Calculated properties

According to HSE06 on r2SCAN+rVV10 geometries, antipolar Pbca-ZrO₂ with 12.5% of the host cations replaced by dysprosium and 3.12% of the oxygen sites left vacant to compensate (zero stress, one Zr₂₈Dy₄O₆₂ special quasirandom structure (SQS)) (remark: not checked against measurements; a more distorted form of the stress-free polar phase is lower) has an energy relative to the polar Pca21 phase of -12.1 meV per formula unit.

According to HSE06-D3(BJ)//r2SCAN+rVV10, the reaction O-H* + MoO2Br2 → O-MoOBr2(OH)* on methylated a-SiO₂ (SiOCH model) with 2.8 Si-CH₃ and 1.4 OH per nm² (1.45 nm² surface unit cell) (remark: not checked against measurements; one patch of a glass that a learned potential made; the slab may have a lower form) has a reaction energy (from the separated reactants to the adsorbed products) of -0.59 eV.

According to HSE, V_O near the a-HfO₂/a-InGaZnO₄ interface (distance to interface 1 = 4.0 Å, in a-InGaZnO₄, Ga coordination number 3) (remark: one site in one model; a metastable level; the glass itself may hold the carrier; not converged with the cell's size; this method missed its lab check) has a transition level above valence band of amorphous InGaZnO4 (+1/0) of 2.05 eV, a transition level below conduction band of amorphous InGaZnO4 (+1/0) of 0.58 eV, a transition level above valence band of amorphous HfO2 (+1/0) of 1.80 eV and a transition level below conduction band of amorphous HfO2 (+1/0) of 3.75 eV.

At the ωB97M-V//PBE0-D3(BJ) level, the gas-phase reaction ZrCp(NMe2)3 + HF → ZrF(NMe2)3 + CpH (remark: not checked against measurements) shows a reaction enthalpy at 298 K of -31.8 kJ/mol, a Gibbs energy of reaction at 298 K and 1 bar of -46 kJ/mol, a Gibbs energy of reaction at 500 K and 1 bar of -54 kJ/mol and a Gibbs energy of reaction at 700 K and 1 bar of -62 kJ/mol.

At the RPBE on rescaled r2SCAN geometries level, a free-standing (111) slab, 1.82 nm thick, of Mo (space group Im3̄m) (conduction along [12̄1] at 300 K, 20 atomic planes thick) (remark: not checked against measurements) shows a ballistic conductance per width of 9.35 G₀/nm, a ballistic conductance per cross-sectional area of 0.395 ×10¹⁵ S/m², a ratio to the bulk's ballistic conductance per area of 0.327 and a ratio to the bulk's conductivity (at the same constant relaxation time) of 0.142.

According to r2SCAN + T-matrix and Boltzmann transport, a Ti_{Ga} center in GaN (defects of charge +1 at 1×10²⁰ cm⁻³, no scattering by free electrons or holes, mean over crystal directions) (remark: this method missed its lab check on dopants that give free carriers; the defect's scattering is probably a little low) has a lattice thermal conductivity at 300 K (with only the defect's force-constant change) of 198 W/(m K).

At the DD-r2SCAN level, a La_{Ca} center in cubic CaF₂ (lowest formation energy configuration for each q) (remark: the supercell may bias an open shell's anisotropy; not checked against measurements) shows a slope of the formation energy with tensile biaxial strain in the (001) plane (charge 0, minimum over orientations) of -149 meV/%, a slope of the formation energy with tensile biaxial strain in the (001) plane (charge 0, maximum over orientations) of -91 meV/%, a slope of the formation energy with tensile strain under uniaxial stress along [110] (charge 0, minimum over orientations) of -41 meV/% and a slope of the formation energy with tensile strain under uniaxial stress along [110] (charge 0, maximum over orientations) of -25 meV/%.

According to LAK on r2SCAN geometries, a Ga atom (neighbours O at 1.87, 1.90, 1.94 and 2.04 Å; H at 1.70 Å; nearest metal Ga at 3.04 Å; 1.7 Å from the defect) at an O vacancy holding two H (charge 0; as two H on metals; the missing O was bonded to 2 In and 2 Ga; nearest metals Ga at 1.8 Å, In at 2.1 Å, Ga at 2.4 Å, In at 2.5 Å and In at 3.6 Å) in a-InGaZnO₄ obtained at a quenching rate of 270 K ps⁻¹ (remark: such values missed their lab check; a learned potential made the glass) has a quadrupole coupling C_Q of ⁷¹Ga of 14.5 MHz and a field-gradient asymmetry η of 0.63.

At the transition-state theory on r2SCAN+rVV10 level, tetrakis(dimethylamido)hafnium adsorbed on clean platinum (111) surface (1.07 nm² surface unit cell) (remark: its electronic state is in doubt) shows a Arrhenius activation energy of molecular desorption (250 °C) of 4.17 eV, a log10 of the prefactor of molecular desorption in s⁻¹ (250 °C) of 23.7, a log10 of the rate constant of molecular desorption in s⁻¹ (150 °C) of -26.0, a log10 of the rate constant of molecular desorption in s⁻¹ (250 °C) of -16.5, a log10 of the rate constant of molecular desorption in s⁻¹ (350 °C) of -10.0 and a log10 of the rate constant of molecular desorption in s⁻¹ (450 °C) of -5.4.

At the optB88-vdW on rev-vdW-DF2 geometries level, an ordered monolayer of the amine C8H19N (R-NH2 → RNH2*, R = octyl) on clean (001) surface of monoclinic WO₃ (grafting density 3.69 molecules/nm², 2 per simulation cell) (remark: not checked against measurements) shows a reaction energy per molecule (from the uncoated surface and the gas, negative if favourable) of -2.46 eV.

According to CCSD(T)//ωB97X-D3(BJ), the gas-phase ion-pair formation e⁻ + IrI(CO)2 → Ir(CO)2⁺ + I⁻ + e⁻ (remark: not checked against measurements; a ground state's spin is unsure) has a thermochemical threshold energy at 0 K of 8.32 eV.

According to scalar-relativistic ωB97M-V, an isolated pair of neutral Na and Re atoms (lowest electronic state found, relative to the separate atoms) (remark: not checked against measurements; lacks spin-orbit coupling, which matters here) has an interaction energy (0.9 Å apart) of 149.0 eV, an interaction energy (1 Å apart) of 97.14 eV, an interaction energy (1.1 Å apart) of 63.75 eV, an interaction energy (1.2 Å apart) of 42.41 eV, an interaction energy (1.3 Å apart) of 28.54 eV and an interaction energy (1.4 Å apart) of 19.12 eV.

According to HSE06 on r2SCAN geometries, the F-43m phase of InP with Si-for-P substitution at 6.25% of the P positions (doping level 1.2×10²¹ cm⁻³) (neutral dopants in a periodic supercell, lattice constants fixed at the undoped r2SCAN+rVV10 values, without SOC) (remark: not checked against measurements) has a number of free holes per dopant of 1 and a theoretical band gap of the undoped host of 1.389 eV.

At the transition-state theory on ωB97M-V//r2SCAN+rVV10 level, the reaction C4H9S* + H2O → BuSH + OH* at a full inhibitor layer of butanethiol (bound by BuSH + OH* → C4H9S* + H2O; 2.7 per nm²) on amorphous TiO2 with 4.1 OH per nm² (1.46 nm² cell, gas at 10 Pa) (remark: r2SCAN+rVV10 missed its lab check on layers' densities and losses; one patch of a glass that a learned potential made) shows a Arrhenius activation energy of the reaction from the adsorbed state (250 °C) of 0.60 eV, a log10 of the rate constant of the reaction from the adsorbed state in s⁻¹ (250 °C) of 6.7, a log10 of the reverse rate constant in s⁻¹ (250 °C) of 5.6, a Arrhenius activation energy of desorption of the gaseous product (250 °C) of 0.89 eV, a log10 of the rate constant of desorption of the gaseous product in s⁻¹ (250 °C) of 8.7 and a log10 of the reaction probability per collision (250 °C) of -2.3.

According to r2SCAN + T-matrix and Boltzmann transport, Br on O's site in MgO (space group Fm-3m) (charge +1, no free-carrier scattering, 1e20 defects/cm³) (remark: this method missed its lab check on dopants that give free carriers) has a mean phonon-defect scattering rate from the mass change alone (2 THz) of 0.74 ns⁻¹, a mean phonon-defect scattering rate from the mass change alone (3 THz) of 5.4 ns⁻¹, a mean phonon-defect scattering rate from the mass change alone (4 THz) of 33 ns⁻¹, a mean phonon-defect scattering rate from the mass change alone (6 THz) of 170 ns⁻¹, a mean phonon-defect scattering rate from the mass change alone (8 THz) of 30 ns⁻¹ and a mean phonon-defect scattering rate from the mass change alone (12 THz) of 18 ns⁻¹.

According to TASK, oxygen vacancy near the a-SiO₂/a-InGaZnO₄ interface (model 2) (z = 0.5 Å into amorphous InGaZnO₄, with z = 0 at interface 1) (remark: one site in one model; a metastable level in HSE06; the glass itself may hold the carrier; includes a wider rearrangement of the stack; the same calculation in HSE06 missed its lab check) has a transition level above valence band of amorphous InGaZnO4 (+1/0) of 1.70 eV.

According to HSE06//r2SCAN+rVV10, the reaction NH2(surface) + 1/2 F2(g) → F(surface) + 1/2 N2(g) + H2(g) on rearranged configuration of a-Si₃N₄ with surface NH₂ and NH after F-for-NH₂ substitution at 0.9 nm⁻² (surface unit cell of 1.16 nm²) (remark: not checked against measurements; its edge-sharing tetrahedra may be unusually reactive; one patch of a glass that a learned potential made) has a mean reaction energy (from zero up to this coverage) of -2.92 eV.

At the harmonic transition-state theory on optB88-vdW//rev-vdW-DF2 level, the Al(CH₃)₃Cl + RhCl₂ → Al(CH₃)₂Cl + Rh(CH₃)Cl₂ reaction with all species adsorbed on Al/Rh-terminated RhAl(110) (remark: the same calculation in rev-vdW-DF2 missed its lab check on barriers; the saddle is only one stage's, and another may be higher; DFT didn't follow the whole path) shows a log10 of the backward rate constant in s⁻¹ (300 °C, per site at unit coverages) of 5.7.

According to BEEF-vdW on rev-vdW-DF2 geometries, an ordered monolayer of the phosphonic acid C8H19O3P (R-PO(OH)2 → RPO3* + H2, R = octyl) on bare W(110) substrate (grafting density 3.54 molecules/nm², 1 per simulation cell) (remark: this kind of calculation missed its lab check; such changes were mostly too negative) has a change in work function on coating of -1.49 eV.

According to HSE06 on r2SCAN geometries, Bi-substituted SnO₂ (P42/mnm, Sn-site dopant fraction x = 6.25%, N_Bi = 1.7×10²¹ cm⁻³) (periodic neutral impurities, r2SCAN lattice of the undoped host, spin-orbit coupling neglected) (remark: not checked against measurements; the conduction band edge is ill-defined) has a shift on doping of the lowest level into which the conduction band edge splits (majority spin) of -1.500 eV, a spectral weight of the lowest level into which the conduction band edge splits (majority spin) of 50 %, a shift on doping of the second-lowest level into which the conduction band edge splits (majority spin) of 0.912 eV and a spectral weight of the second-lowest level into which the conduction band edge splits (majority spin) of 48 %.

According to r2SCAN with HSE06 band edges, interstitial Co in Si2ON2 (space group Cmc21) (remark: a lower state may be missing; less sure for a partly filled d or f shell; the host's gap may be too narrow) has a transition level above valence band (-1/-2) of 5.29 eV and a transition level below conduction band (-1/-2) of 1.33 eV.

According to r²SCAN, a Zn_{Si} center in Si (total magnetic moment 1 μB for q = -1 and 0 μB for q = -2) (remark: this level is far from its measurements; such energies were too low in their lab check) has a vertical emission energy if radiative (electron capture at charge -1) of 0.25 eV, a vertical photoionization energy (electron release from charge -2) of 0.35 eV, a vertical emission energy if radiative (hole capture at charge -2) of 0.42 eV and a vertical photoionization energy (hole release from charge -1) of 0.53 eV.

According to PBEsol (partly with r2SCAN force constants) + T-matrix and Boltzmann transport, a Li_{Ga} center in monoclinic Ga₂O₃ (Ga tetrahedral site, q = -2, defect density 1e20 cm⁻³, without phonon–carrier scattering) (remark: the same calculation in r2SCAN missed its lab check on dopants that give free carriers; the defect's scattering is probably a little low; the change in the bonds probably reaches beyond the atoms calculated) has a mean phonon-defect scattering rate (1.5 THz) of 1.7 ns⁻¹, a mean phonon-defect scattering rate (2 THz) of 5.4 ns⁻¹, a mean phonon-defect scattering rate (3 THz) of 21 ns⁻¹, a mean phonon-defect scattering rate (4 THz) of 62 ns⁻¹ and a mean phonon-defect scattering rate (6 THz) of 99 ns⁻¹.

At the r²SCAN level, a S_{O} center in alpha-Al₂O₃ (space group R3̄c) (charge 0, atom: O with 4 Al at 1.83 to 2.09 Å, 2.7 Å from the defect) shows a Bader charge of O (ground state) of -1.67 e and a change in the Bader charge of O (from the perfect crystal) of 0.00 e.